We ran HISS on the (010) surface of Ag2CdGeSe3Te (space group Cm) (8.4 Å film) and found that its electron affinity (EA) is 4.29 eV.

We ran PBEsol+D3(BJ) on the (110) surface of NaLiZnSe2 (space group C2/m) (7.6 Å film) and found that its electron affinity (EA) is 3.10 eV.

When Cs2PdTeO6(11-20) surface (space group P-3m1) (12.8 Å slab) is calculated with GGA-PBEsol, the electron affinity (EA) is 4.18 eV.

When RbNa2TaSe4(100) surface (space group I-42m) (11.3 Å slab) is calculated with r²SCAN+D3(BJ), the electron affinity (EA) is 3.75 eV.

We ran SCAN+rVV10 on BaSr2Sc2O6(101) surface (space group I4/mmm) (8.0 Å slab) and found that its electron affinity (EA) is 1.46 eV.

We ran HSE06+D3 on a sheet of HfTeSe4 (space group C2/m) (2 layers) (remark: doubtful: the k-points may have missed a band edge, or a crossing of bands) and found that its electron affinity (EA) is 4.44 eV.

When a two-dimensional crystal of MoSTe (space group Imm2) (2L) is calculated with rev-vdW-DF2, the electron affinity (EA) is 4.21 eV.

We ran HSEsol on Li5CuO4(100) surface (space group C2/m) (6.7 Å slab) and found that its electron affinity (EA) is 4.21 eV.